{"compound": "silanol-terminated SiO2 (α-cristobalite, (101) face) with 4.9 single ≡Si–OH sites per nm²", "system": "surface O atom (bonded to H and Si, and to Hf of the adsorbate; donating an H bond to O; level with the adsorbate-free surface's top heavy atom) beside the adsorbed product of the step O-HfCl3* + H2 → O-HfHCl2* + HCl (earlier: HfCl4 binds at O-H and loses Cl as HCl), areal coverage of 0.61 per square nanometer", "method": "HSE06 ΔSCF on r2SCAN+rVV10 geometries", "remark": "its lab check passed, but had no case like this; the product may have lower forms", "core-level O 1s binding energy (from the vacuum level of the adsorbate-free surface, calibrated to one measured line) [eV]": 539.38, "core-level O 1s binding-energy shift (relative to the substrate's own line) [eV]": 1.43}
{"compound": "adsorbate-free (111) surface of CoSi2 with Si/Co/Si as its top three atomic layers", "system": "O atom (in OH; bonded to H, and to Si of the surface) of reacted HCOOH (split into OH (on Si) and CHO (on Co and Si)), areal coverage of 0.91 per square nanometer", "method": "r2SCAN ΔSCF on r2SCAN+rVV10 geometries", "remark": "its lab check passed, but had no case like this; other products may be lower", "core-level O 1s binding energy (from the Fermi level, calibrated to one measured line) [eV]": 531.25}
{"compound": "TiN(001)/a-HfO2/TiN(001) stack with 5.2 extra O atoms per nm²", "system": "O atom (bonded to 1 H at 0.97 Å, 1 Ti at 2.00 Å and 1 Hf at 2.39 Å; bonded to the added H; 2.1 Å into the amorphous HfO2 from the electrode's outer plane) at interstitial H (2.4 Å into the amorphous HfO2 from the electrode's outer plane) in a stack", "method": "r2SCAN ΔSCF", "remark": "atoms' shifts narrowly missed their lab check; one small model of the interface; the stack has a lower, rebuilt form; the oxide's binding energies are probably too high", "core-level O 1s binding energy (from the Fermi level, calibrated to one measured line) [eV]": 531.16}
{"compound": "clean (001)-oriented anatase-type TiO2 surface", "system": "surface O atom (bonded to 2 Ti; level with the surface's top heavy atom; one of 9 alike)", "method": "PBEsol ΔSCF on r2SCAN+rVV10 geometries", "remark": "the real surface's full reconstruction is left out", "core-level O 1s binding energy (from the vacuum level, calibrated to one measured line) [eV]": 534.65, "core-level O 1s binding-energy shift (relative to the substrate's own line) [eV]": -0.59}
{"compound": "Mo(110)-(2×1)-O (θ = 1/2, 3-fold hollow sites)", "system": "surface O atom (bonded to H and 2 Mo; donating an H bond to O; 0.5 Å above the adsorbate-free surface's top heavy atom) beside reacted HCOOH (split into CHO2 (on Mo) and H (on O)), areal coverage of 0.89 per square nanometer", "method": "RPBE ΔSCF on r2SCAN+rVV10 geometries", "remark": "other products may be lower", "core-level O 1s binding energy (from the Fermi level, calibrated to one measured line) [eV]": 531.20}
{"compound": "hydroxylated monoclinic HfO2(-111), with 2.3 terminal OH and 2.3 bridging OH per nm²", "system": "surface O atom (bonded to H and Hf, and to Si of the adsorbate; donating an H bond to Cl; 0.1 Å above the adsorbate-free surface's top heavy atom) beside reacted SiCl4 (split into Cl3Si (on Hf and O) and Cl (on Hf)), coverage 0.76 per nm²", "method": "r2SCAN ΔSCF on r2SCAN+rVV10 geometries", "remark": "its lab check passed, but had no case like this; other products may be lower", "core-level O 1s binding energy (from the vacuum level of the adsorbate-free surface, calibrated to one measured line) [eV]": 537.84, "core-level O 1s binding-energy shift (relative to the substrate's own line) [eV]": 2.63, "initial-state part of the O 1s shift (relative to the substrate's own line) [eV]": 1.51, "final-state (screening) part of the O 1s shift (relative to the substrate's own line) [eV]": 1.12}
{"compound": "(2×1)-reconstructed Si(100) surface with one Si–OH and one Si–H per dimer, all Si–OH on the same side of the row", "system": "O atom (in a molecule with no bond to the surface; bonded to C; accepting an H bond from O) of intact adsorbed acetic acid, areal coverage of 0.85 per square nanometer", "method": "r2SCAN ΔSCF on r2SCAN+rVV10 geometries", "remark": "at best metastable, as a reacted form is lower", "core-level O 1s binding energy (from the vacuum level of the adsorbate-free surface, calibrated to one measured line) [eV]": 536.64}
{"compound": "hydroxylated (0001) surface of wurtzite ZnO with 5.6 bridging OH groups per nm²", "system": "surface O atom (bonded to H and 2 Zn; donating an H bond to O; 0.1 Å above the adsorbate-free surface's top heavy atom) beside the adsorbed product of the step O-H* + Hf(NMe2)4 → O-Hf(NMe2)3* + HNMe2, areal coverage of 0.92 per square nanometer", "method": "PBEsol ΔSCF on r2SCAN+rVV10 geometries", "remark": "its lab check passed, but had no case like this; the slab has an unscreened polarization field; the slab's own field lowers the top's lines by roughly 0.2 eV against the substrate's; the product may have lower forms", "core-level O 1s binding energy (from the vacuum level of the adsorbate-free surface, calibrated to one measured line) [eV]": 533.83, "core-level O 1s binding-energy shift (relative to the substrate's own line) [eV]": 0.30}
{"compound": "pristine am-InGaZnO4 surface", "system": "O atom (in C6H15O3Si; bonded to C and Si; one of 2 alike) of reacted Si(OEt)4 (split into C6H15O3Si (on O and Zn) and C2H5O (on Zn)), areal coverage of 0.86 per square nanometer", "method": "r2SCAN ΔSCF on r2SCAN+rVV10 geometries", "remark": "its lab check passed, but had no case like this; one small patch, and a learned potential made the glass; other products may be lower", "core-level O 1s binding energy (from the vacuum level of the adsorbate-free surface, calibrated to one measured line) [eV]": 538.33, "core-level O 1s binding-energy shift (relative to the substrate's own line) [eV]": 2.29, "initial-state part of the O 1s shift (relative to the substrate's own line) [eV]": 0.77, "final-state (screening) part of the O 1s shift (relative to the substrate's own line) [eV]": 1.52}
{"compound": "hydroxylated α-Al2O3(0001) surface with 15.3 bridging OH groups per nm²", "system": "surface O atom (bonded to H and 2 Al, and to Hf of the adsorbate; donating 2 H bonds to O; 0.2 Å above the adsorbate-free surface's top heavy atom) beside intact adsorbed Hf(OiPr)4, areal coverage of 0.73 per square nanometer", "method": "r2SCAN ΔSCF on r2SCAN+rVV10 geometries", "remark": "its lab check passed, but had no case like this", "core-level O 1s binding energy (from the vacuum level of the adsorbate-free surface, calibrated to one measured line) [eV]": 536.00, "core-level O 1s binding-energy shift (relative to the substrate's own line) [eV]": 1.76, "initial-state part of the O 1s shift (relative to the substrate's own line) [eV]": 1.51, "final-state (screening) part of the O 1s shift (relative to the substrate's own line) [eV]": 0.25}
{"compound": "bare Cu(111) surface", "system": "O atom (in O2; bonded to O, and to Cu of the surface) of reacted O3 (split into O2 (on Cu) and O (on Cu)), areal coverage of 1.14 per square nanometer", "method": "RPBE ΔSCF on r2SCAN+rVV10 geometries", "remark": "other products may be lower", "core-level O 1s binding energy (from the Fermi level, calibrated to one measured line) [eV]": 529.97}
{"compound": "hydroxylated m-ZrO2(-111) slab with 4.5 bridge-bonded OH per nm² of surface", "system": "O atom (in C9H17N2O3Zr; bonded to O and C; one of 2 alike) of the adsorbed product of the step O-Zr(C5H5)(NMe2)2* + O3 → O-Zr(NMe2)2(C5H5O3)* (earlier: ZrCp(NMe2)3 binds at O-H and loses NMe2 as HNMe2), areal coverage of 0.75 per square nanometer", "method": "HSE06 ΔSCF on r2SCAN+rVV10 geometries", "remark": "its lab check passed, but had no case like this; the product may have lower forms; less sure, as electrons probably drifted into a level that the hole pulls down", "core-level O 1s binding energy (from the vacuum level of the adsorbate-free surface, calibrated to one measured line) [eV]": 538.20, "core-level O 1s binding-energy shift (relative to the substrate's own line) [eV]": 3.57}